Calculated properties

Mg2C3 (C2/m) by r²SCAN, averaged at 300 K, over all directions -> average hole effective mass 1.24 m_0